Within r2SCAN, Na2CrPN4 [I-4] is found to have a magnetic polarization J of 0.12 T and a spin polarization at E_F of 100 %.

Within r2SCAN, Li2PdRhF8 [Cmmm] is found to have a magnetic polarization J of 0.086 T.